Relaxed structures from a DFT study of randomly placed In atoms on Al sites in Al (Fm-3m); 5.8 per 100 lattice sites

They can include metastable forms, forms that only their symmetry keeps from distorting, and reference structures, such as a clean host or a free molecule. Many lattices were held, and may come from another functional. Learned potentials proposed many of the starting structures, and made any amorphous part.

A periodic cell (196 Al and 12 In atoms), relaxed in PBEsol with the lattice free:
208
Lattice="4.0636 -10.1828 10.1502 4.0707 -8.153 -12.1899 14.2226 6.1069 -0.003" pbc="T T T"
Al 10.26 -4.164 -10.281
Al 6.051 -8.158 -10.185
Al 8.109 -6.161 -10.244
Al 12.246 -6.141 -10.174
Al 14.242 -4.146 -10.122
Al 18.293 -4.091 -10.15
Al 16.322 -2.065 -10.084
Al 10.101 -10.171 -8.227
Al 12.256 -8.181 -8.196
Al 8.062 -8.112 -8.21
Al 6.002 -6.174 -8.161
Al 10.241 -6.105 -8.213
Al 6.091 -10.188 -8.124
Al 4.064 -8.182 -8.116
Al 14.256 -6.153 -8.124
Al 18.285 -6.123 -8.15
In 8.07 -4.142 -8.093
Al 12.262 -4.138 -8.133
Al 16.252 -4.116 -8.14
Al 14.227 -2.064 -8.147
Al 16.288 -0.003 -8.081
Al 6.096 -12.297 -6.194
Al 8.127 -10.249 -6.178
Al 18.244 -4.112 -6.164
Al 16.25 -2.088 -6.155
Al 10.136 -12.237 -6.054
Al 14.229 -8.166 -6.095
Al 6.101 -8.136 -6.143
In 10.136 -8.115 -6.111
Al 18.303 -8.143 -6.138
Al 4.098 -6.119 -6.122
Al 12.283 -6.093 -6.097
Al 16.258 -6.143 -6.107
Al 14.265 -4.099 -6.105
Al 14.218 -0.005 -6.126
Al 12.183 -10.149 -6.031
Al 8.035 -6.136 -6.019
Al 10.23 -4.183 -5.998
Al 6.004 -4.058 -6.029
Al 12.3 -2.075 -6.039
Al 8.061 -1.971 -5.974
Al 10.138 -14.308 -4.07
Al 8.148 -12.305 -4.095
Al 16.314 -12.245 -4.086
In 6.105 -10.228 -4.071
Al 18.318 -10.131 -4.142
Al 4.064 -8.166 -4.075
Al 16.253 -8.14 -4.069
Al 20.335 -8.141 -4.109
Al 18.247 -6.179 -4.088
Al 14.252 -6.097 -4.076
Al 8.106 -4.116 -4.107
Al 16.286 -4.085 -4.103
Al 6.024 -1.991 -4.081
Al 10.232 -2.046 -4.135
Al 12.226 0.003 -4.09
Al 8.125 0.09 -4.09
Al 14.172 2.106 -4.079
Al 12.132 -12.242 -3.997
Al 10.103 -10.216 -4.023
Al 14.224 -10.126 -4.029
Al 8.116 -8.092 -3.964
Al 12.224 -8.093 -4.035
Al 6.06 -6.123 -4.047
Al 10.165 -6.078 -3.97
Al 12.221 -4.111 -4.04
Al 4.085 -4.01 -4.03
Al 14.204 -2.117 -4.039
In 16.239 0.007 -4.015
Al 10.117 -16.338 -2.064
Al 12.172 -14.354 -2.1
Al 8.112 -14.28 -2.053
Al 16.268 -14.35 -2.08
Al 10.063 -12.251 -2.091
Al 14.299 -12.244 -2.129
Al 16.241 -10.166 -2.108
Al 12.164 -10.103 -2.117
Al 20.384 -10.137 -2.058
Al 18.357 -8.173 -2.088
Al 14.193 -8.096 -2.079
Al 16.263 -6.054 -2.092
Al 6.117 -12.289 -1.977
In 18.348 -12.227 -2.034
Al 8.162 -10.19 -1.972
Al 6.1 -8.114 -1.965
Al 10.16 -8.128 -2.028
Al 4.155 -6.121 -2.01
Al 8.115 -6.063 -1.996
Al 12.204 -6.114 -2.012
Al 6.064 -4.095 -2.017
Al 10.208 -4.112 -2.006
Al 14.213 -4.105 -2.033
Al 18.27 -4.104 -1.986
Al 2.014 -3.934 -2.024
Al 16.253 -2.186 -2.02
Al 12.167 -2.058 -2.042
Al 4.07 -2.002 -2.026
In 8.153 -2.026 -2.034
Al 14.095 -0.015 -2.029
Al 6.045 0.055 -2.043
Al 10.245 0.055 -2.045
Al 12.216 2.059 -2.045
Al 14.208 4.097 -2.046
Al 10.047 -14.337 -0.076
In 12.148 -12.203 -0.1
Al 14.22 -10.125 -0.082
Al 8.088 -16.317 -0.008
Al 8.147 -12.228 0.014
Al 16.256 -12.203 -0.026
Al 6.131 -10.185 -0.006
Al 10.108 -10.114 0.005
Al 4.107 -8.222 0.025
Al 12.196 -8.153 -0.006
Al 20.34 -8.152 0.026
Al 8.124 -8.127 -0.014
In 16.303 -8.105 0.002
Al 6.074 -6.112 0.027
Al 10.171 -6.13 0.003
Al 14.184 -6.068 0.013
Al 18.364 -6.058 0.015
Al 12.19 -4.088 0
Al 16.255 -4.114 0.027
Al 4.076 -4.011 -0.016
Al 14.168 -2.114 -0.008
Al 2.003 -2.025 0.01
Al 6.046 -2.005 0.036
Al 10.239 -2.021 0.045
Al 4.032 -0.016 -0.004
Al 12.213 0.007 0.014
In 16.246 -0.019 -0.032
Al 8.155 0.07 0.021
Al 6.094 1.979 -0.013
Al 10.201 2.049 -0.017
Al 14.191 2.075 0.003
Al 12.25 4.029 -0.002
Al 18.39 -10.178 0.069
Al 8.131 -4.122 0.075
Al 8.142 -1.976 1.93
Al 8.139 -14.249 2.028
Al 6.126 -12.191 2.026
Al 8.111 -10.145 2.033
Al 6.091 -8.164 2.028
Al 10.151 -8.145 2.016
Al 8.115 -6.185 1.985
Al 12.2 -6.13 2.018
Al 6.016 -4.073 1.957
Al 10.227 -4.084 1.987
Al 14.224 -4.085 2.042
Al 18.306 -4.084 2.046
Al 4.018 -2.017 2.024
Al 12.228 -2.036 2.034
Al 6.089 0.013 2.019
Al 10.207 0.026 2.003
Al 12.206 2.033 2.03
In 14.271 -12.203 2.098
Al 10.07 -12.147 2.095
Al 16.337 -10.162 2.08
Al 12.129 -10.109 2.089
Al 14.187 -8.156 2.075
Al 18.376 -8.114 2.098
Al 4.094 -6.135 2.063
Al 16.268 -6.05 2.1
Al 2.035 -4.032 2.076
Al 16.253 -2.113 2.065
Al 14.189 -0.013 2.069
Al 6.13 -14.192 4.038
Al 16.275 -8.119 4.042
Al 10.205 -6.202 4.004
Al 4.082 -4.1 4.038
In 8.088 -4.073 3.998
Al 12.238 -4.081 4.014
Al 10.226 -1.958 3.992
Al 16.261 -0.027 4.01
Al 8.099 -12.177 4.066
Al 6.092 -10.169 4.055
Al 10.124 -10.123 4.085
Al 14.247 -10.116 4.125
Al 4.05 -8.173 4.053
Al 8.114 -8.133 4.063
Al 12.197 -8.134 4.063
Al 6.043 -6.183 4.067
Al 14.226 -6.112 4.061
Al 18.302 -6.082 4.063
Al 16.25 -4.073 4.091
Al 14.23 -2.047 4.063
Al 12.21 0.01 4.06
Al 6.088 -12.195 6.083
Al 8.099 -10.158 6.085
Al 6.062 -8.18 6.091
Al 10.149 -8.127 6.092
Al 14.267 -8.143 6.08
Al 12.252 -6.187 6.087
Al 4.06 -6.135 6.061
Al 16.254 -6.095 6.068
In 10.181 -4.1 6.121
Al 14.216 -4.071 6.084
Al 18.294 -4.076 6.069
Al 12.24 -1.976 6.083
Al 16.261 -2.023 6.063
Al 8.061 -6.211 6.153
Al 16.305 -4.059 8.039
Al 6.073 -10.203 8.119
Al 8.092 -8.192 8.125
Al 12.212 -8.177 8.108
Al 4.055 -8.147 8.098
Al 14.251 -6.168 8.061
Al 10.16 -6.211 8.166
Al 18.253 -4.081 10.138

A periodic cell (196 Al and 12 In atoms), relaxed in PBEsol with the lattice free:
208
Lattice="4.0885 -8.128 -12.182 -12.2257 4.0812 -8.1196 8.1501 12.2053 -4.0785" pbc="T T T"
Al 0.036 8.131 -24.298
Al -1.893 4.09 -22.334
Al 0.063 6.119 -22.334
Al -1.931 1.967 -20.351
Al -1.955 6.218 -20.355
Al 0.062 8.125 -20.381
In -4.095 4.101 -20.348
Al 0.09 4.094 -20.346
Al 2.089 6.123 -20.328
Al -6.042 -2.048 -20.19
Al -3.977 0.015 -20.243
Al 3.999 2.077 -18.351
Al -8.128 -2.006 -18.252
Al -4.011 -1.998 -18.255
Al -1.988 0.032 -18.259
Al 0.09 1.987 -18.269
Al 2.018 4.106 -18.286
Al 6.056 4.156 -18.346
Al 4.068 6.111 -18.292
Al 0.087 6.213 -18.27
Al -2.063 8.1 -18.269
Al 2.14 8.119 -18.285
In 0.022 10.158 -18.298
Al -6.052 -4.064 -18.247
Al -6.081 -0.008 -18.234
Al -4.07 1.964 -18.186
In -1.96 4.099 -18.229
Al -4.119 6.215 -18.227
Al -4.021 -4.058 -16.252
Al -6.019 -2.029 -16.285
Al 2.03 -1.977 -16.282
Al -8.134 0.039 -16.278
Al 3.98 -0.014 -16.255
In -0.016 -4.065 -16.245
Al -2.072 -1.958 -16.222
Al -4.052 0.013 -16.211
Al 0.011 0 -16.236
Al -6.095 2.034 -16.214
Al -1.994 1.988 -16.177
Al 2.042 2.055 -16.249
In 6.055 2.055 -16.215
Al -4.086 4.091 -16.175
Al 0.086 4.095 -16.174
Al 3.994 4.155 -16.25
Al 8.192 4.161 -16.197
Al 2.045 6.146 -16.226
Al 6.09 6.097 -16.249
Al -6.091 6.157 -16.239
Al -2.019 6.175 -16.17
Al 0.021 8.122 -16.174
Al 4.083 8.133 -16.223
Al -4.06 8.167 -16.235
Al -2.076 10.177 -16.213
Al 2.113 10.166 -16.204
Al 3.977 -2.042 -14.255
Al 6.086 -0.112 -14.275
Al 0.015 -6.156 -14.166
Al -4.066 -2.024 -14.188
Al -6.025 0.035 -14.206
Al -2.032 0.014 -14.173
Al 1.965 0.021 -14.234
Al -8.084 1.979 -14.198
Al -4.038 2.056 -14.214
Al 0.005 2.051 -14.202
Al 3.975 2.118 -14.197
Al 8.228 2.147 -14.225
Al -6.109 4.093 -14.23
Al -2.012 4.083 -14.226
Al 2.025 4.114 -14.183
Al 10.226 4.111 -14.218
Al 6.091 4.172 -14.173
Al -4.055 6.116 -14.212
Al 0.009 6.122 -14.188
Al 4.059 6.13 -14.194
Al 8.122 6.128 -14.204
Al -6.034 8.13 -14.23
Al 6.1 8.127 -14.222
Al -2.031 8.161 -14.195
Al 2.044 8.15 -14.199
Al -4.061 10.161 -14.214
Al 0.01 10.195 -14.23
Al 4.097 10.153 -14.214
Al -2.086 12.169 -14.218
Al -2.093 -4.072 -14.149
Al 2.002 -4.003 -14.141
Al -0.035 -1.973 -14.148
Al -0.043 -4.073 -12.174
Al -2.052 -2.029 -12.158
Al -8.125 -0.008 -12.173
Al -4.048 0.004 -12.176
Al -0.004 0.026 -12.15
Al -10.236 1.983 -12.183
Al -6.02 2.047 -12.228
Al -2.035 2.05 -12.185
Al 1.963 2.098 -12.157
Al 6.107 2.176 -12.22
Al -8.059 4.135 -12.213
Al -4.042 4.082 -12.21
Al -0.025 4.092 -12.187
Al 4.046 4.1 -12.172
Al 8.164 4.102 -12.187
Al -6.049 6.106 -12.201
Al -2.036 6.112 -12.204
Al 2.027 6.125 -12.187
Al 6.101 6.117 -12.17
Al 10.155 6.111 -12.247
Al -4.043 8.131 -12.188
Al 4.068 8.14 -12.181
Al 8.122 8.128 -12.215
Al -0.006 8.156 -12.21
Al -5.995 10.166 -12.15
Al -2.03 10.172 -12.199
Al 2.045 10.165 -12.197
Al -4.025 12.213 -12.175
Al 0.008 12.15 -12.162
Al -2.065 14.252 -12.156
Al 1.999 -6.071 -12.094
Al 4.025 -3.991 -12.056
Al 6.131 -2.096 -12.069
Al 1.956 -2.039 -12.129
In 4.08 0.018 -12.148
Al -2.06 0.005 -10.172
Al -4.072 2.038 -10.159
Al -0.04 2.06 -10.158
Al -10.175 4.103 -10.178
Al -6.014 4.121 -10.154
Al -2.054 4.076 -10.172
Al 2.009 4.095 -10.187
Al 6.118 4.11 -10.159
Al -4.043 6.111 -10.168
Al -0.027 6.113 -10.2
Al 4.059 6.093 -10.182
Al 8.189 6.108 -10.179
Al -6.067 8.099 -10.167
Al -2.038 8.142 -10.196
Al 2.003 8.145 -10.2
Al 6.116 8.123 -10.2
Al -8.022 10.138 -10.211
Al -4.023 10.16 -10.173
Al -0.019 10.162 -10.185
Al 4.065 10.192 -10.183
Al -2.019 12.203 -10.174
Al 2.025 12.197 -10.194
Al 0.004 14.238 -10.205
Al 1.997 -4.067 -10.139
Al 4.075 -2.054 -10.064
Al -0.044 -2.045 -10.15
Al -6.035 -0.048 -10.143
Al 1.972 0.018 -10.074
In -8.115 2.047 -10.143
Al 4.088 2.115 -10.116
Al -8.074 6.053 -10.141
Al 6.164 0.015 -10.037
Al 4.052 8.128 -8.303
Al 2.009 -2.096 -8.179
Al -0.09 0.002 -8.181
Al 4.132 0.023 -8.174
Al -2.06 2.037 -8.162
Al 2.016 2.115 -8.189
Al -0.027 4.075 -8.172
Al 4.075 4.079 -8.174
Al -2.041 6.11 -8.168
Al 1.962 6.092 -8.219
Al 6.176 6.115 -8.195
Al -4.039 8.133 -8.157
Al -0.06 8.139 -8.2
Al 8.157 8.127 -8.156
Al 6.152 10.145 -8.213
Al -2.045 10.173 -8.159
Al 1.955 10.187 -8.21
Al -0.041 12.214 -8.169
Al 4.051 12.247 -8.201
Al 1.963 14.202 -8.18
Al -2.062 -2.051 -8.139
Al -4.063 -0.017 -8.138
Al -6.051 2.031 -8.088
Al -8.13 4.124 -8.073
Al -4.07 4.082 -8.125
Al -6.08 6.121 -8.125
Al -4.069 1.984 -6.166
Al -2.036 4.079 -6.19
Al -0.044 6.096 -6.162
Al -4.079 6.163 -6.153
Al 1.854 8.116 -6.218
In 4.081 10.093 -6.151
Al 1.996 -4.024 -6.111
Al -0.059 -2.091 -6.139
Al -2.04 -0.022 -6.136
In 2.05 -0.017 -6.149
Al -0.062 2.065 -6.131
Al 4.146 2.105 -6.143
Al 1.986 4.04 -6.115
Al -6.143 4.084 -6.147
In 4.086 6.175 -6.11
Al -2.031 8.133 -6.129
Al 6.276 8.139 -6.092
Al 8.175 10.197 -6.094
Al 6.092 12.164 -6.099
Al -0.108 4.117 -4.169
Al -0.051 -0.063 -4.094
Al -2.057 1.968 -4.14
Al 2.089 2.045 -4.131
Al 4.18 4.014 -4.095
Al 1.947 6.159 -4.135
Al 6.189 10.18 -4.011
Al 4.188 8.117 -3.912
In -0.054 2.031 -2.011
In 2.081 4.112 -2.041

A periodic cell (196 Al and 12 In atoms), relaxed in PBEsol with the lattice free:
208
Lattice="0.0022 8.1595 12.2077 -0.0284 -12.2174 8.1239 16.2276 0.0277 -0.0155" pbc="T T T"
Al -0.003 -2.028 2.027
Al 4.087 -2.023 2.017
Al 8.119 -2.004 2.015
In 12.115 -2.006 1.999
Al 2.045 0.017 2.013
Al 6.091 -0.029 2.038
Al 10.062 0.082 2.028
Al 14.251 0.065 1.992
Al 16.212 -4.098 3.974
Al 4.074 -4.042 4.03
Al 8.101 -4.037 4.034
Al 2.082 -2.001 3.978
Al 6.098 -2.022 4.045
Al 14.18 -1.997 4.025
Al 0.019 0.089 3.984
Al 14.184 -6.089 4.052
Al 12.145 -4.081 4.104
Al 10.07 -1.997 4.121
Al 4.081 -0.002 4.053
Al 8.096 0.007 4.096
Al 12.125 0.058 4.121
Al 2.108 1.98 4.077
Al 6.077 2.029 4.097
Al 10.121 2.006 4.143
Al 14.127 2.004 4.053
Al 6.068 -8.146 5.905
Al 4.052 -6.108 5.922
Al 1.969 -8.167 6.015
Al 10.162 -8.131 6.014
Al 14.179 -8.135 6.037
Al 12.141 -6.104 6.044
Al 16.186 -6.079 6.047
Al 8.109 -6.035 6.008
Al 2.017 -4.122 5.974
Al 6.123 -4.038 6.017
In 0.001 -1.991 6.048
Al 4.055 -1.99 6.029
Al 14.138 -4.089 6.069
Al 10.126 -4.049 6.054
Al 8.091 -2.022 6.094
Al 12.166 -2.013 6.069
Al 6.074 0.008 6.07
Al 10.119 0.015 6.143
Al 2.116 0.06 6.117
Al 14.128 0.081 6.082
Al 4.096 2.05 6.111
Al 8.089 2.058 6.098
Al 12.143 2.081 6.117
Al 6.087 4.088 6.113
Al 0.007 1.935 6.152
Al 2.119 4.076 6.15
Al 14.133 4.101 6.177
Al 10.152 -10.268 8.027
Al 16.197 -8.183 8.03
Al 12.162 -8.148 8.011
Al 1.95 -6.135 8.027
Al 14.115 -6.102 8.038
Al 0.013 4.017 8.05
Al -0.015 -12.186 8.143
Al 6.055 -10.331 8.099
Al 1.993 -10.224 8.091
Al 14.162 -10.169 8.06
In 8.039 -8.169 8.072
In 4.118 -8.12 8.096
Al 6.157 -6.007 8.123
Al 10.168 -5.996 8.064
Al -0.009 -4.054 8.094
In 4.033 -4.086 8.12
Al 12.156 -4.05 8.083
Al 8.105 -4.041 8.116
Al 10.126 -2.085 8.058
Al 2.035 -2.01 8.135
Al 6.12 -1.995 8.123
Al 14.133 -2.01 8.136
Al 4.138 0.005 8.106
Al 8.029 0.032 8.06
Al 12.196 0.028 8.084
Al 16.17 0.084 8.15
Al 2.073 2.085 8.099
Al 6.089 2.068 8.126
Al 10.105 2.138 8.058
Al 14.179 2.081 8.115
Al 4.098 4.088 8.148
Al 8.097 4.108 8.117
Al 12.129 4.129 8.12
Al 12.169 -10.274 10.126
Al -0.027 -10.184 10.08
Al 14.041 -8.189 10.074
In 16.193 -6.063 10.139
Al 12.169 -2.086 10.113
In 10.058 0.031 10.119
Al 14.228 0.046 10.118
Al 12.184 2.138 10.08
Al 10.105 4.091 10.146
Al 14.149 4.085 10.129
In 0.04 6.096 10.135
Al 8.099 6.131 10.142
Al 8.005 -10.255 10.219
Al 4.068 -10.243 10.192
Al 2.065 -8.215 10.159
In 10.172 -8.134 10.188
Al 8.068 -5.994 10.235
Al 12.207 -6.008 10.156
Al 10.123 -4.046 10.161
Al 14.132 -4 10.153
Al 8.043 -2.085 10.176
Al 16.156 -2.058 10.158
In 2.028 0.038 10.221
Al 6.109 0.03 10.191
Al 4.152 2.088 10.185
Al 8.027 2.141 10.165
Al 16.18 2.169 10.158
Al 2.113 4.007 10.179
Al 6.076 4.134 10.173
Al 4.047 6.123 10.178
Al 12.162 6.123 10.17
Al 6.076 -8.124 10.303
Al 4.016 -6.091 10.301
Al 6.1 -4.056 10.251
Al 2.02 -3.972 10.264
Al 4.137 -2.001 10.251
Al 12.145 4.034 12.134
Al 10.073 6.13 12.118
Al 4.03 -8.153 12.223
Al 6.064 -6.084 12.247
Al 10.131 -6.004 12.25
Al 4.068 -4.03 12.245
Al 12.131 -3.999 12.219
Al 14.224 -2.061 12.214
In 12.185 0.044 12.243
Al 16.141 0.039 12.24
Al 6.082 2.082 12.232
Al 14.245 2.135 12.192
Al 10.046 2.164 12.244
Al 4.082 4.098 12.22
Al 8.072 4.131 12.199
Al 14.208 6.13 12.178
Al 6.084 6.151 12.193
Al 4.055 8.156 12.195
Al 8.117 8.156 12.176
In 16.184 -8.159 12.251
Al 8.051 -8.123 12.26
Al 12.212 -8.114 12.259
Al 2.087 -6.038 12.303
Al 14.079 -5.999 12.278
Al 8.08 -4.054 12.253
Al -0.013 -4.035 12.303
Al 2.017 -2.053 12.297
Al 10.053 -2.103 12.264
Al 6.097 -2.01 12.255
Al 4.127 0.037 12.289
Al 8.047 0.032 12.274
Al 2.05 2.11 12.287
Al 0.028 4.055 12.273
Al 2.09 6.121 12.262
Al 10.104 -8.094 14.195
Al 4.082 -6.091 14.241
Al 8.083 -6.088 14.242
Al 12.109 -6.052 14.247
Al 6.074 -4.058 14.242
Al 4.057 -2.024 14.247
Al 2.017 0.018 14.216
Al 0 2.027 14.243
Al 8.078 2.074 14.249
Al 6.089 4.121 14.228
Al 10.055 4.081 14.242
Al 14.23 4.064 14.226
Al -0.023 -6.043 14.315
Al 10.102 -4.054 14.275
Al 2.041 -4.049 14.272
Al 14.157 -4.018 14.258
Al 12.139 -2.058 14.3
Al -0.015 -2.005 14.255
Al 8.087 -2.02 14.269
Al 6.075 0.026 14.279
Al 10.069 0.035 14.276
Al 14.237 0.047 14.309
Al 4.068 2.078 14.253
Al 12.148 2.156 14.284
Al 2.053 4.103 14.256
Al 2.091 -6.105 16.212
Al 14.106 -6.062 16.216
Al 4.057 -4.069 16.248
Al 8.083 -4.08 16.243
Al -0.019 -3.995 16.219
Al 2.015 -2.02 16.239
Al 6.066 -2.048 16.233
Al 4.02 0.002 16.218
Al 12.148 0.044 16.219
Al 2.009 2.033 16.219
Al 6.089 2.087 16.224
Al 10.12 2.074 16.248
Al 6.06 -6.094 16.258
Al 10.097 -6.101 16.264
Al 12.13 -4.058 16.273
Al 10.119 -2.018 16.258
Al 14.178 -1.995 16.254
Al -0.004 0.01 16.274
Al 8.113 0.023 16.263
Al 10.114 -4.077 18.247
Al 4.052 -2.067 18.218
Al 8.081 -2.099 18.207
Al 12.149 -2 18.227
Al 6.052 -4.089 18.264
Al 2.063 -4.015 18.27
Al 14.138 -3.995 18.258
Al -0.021 -2.055 18.273
Al 12.151 -4.009 20.227
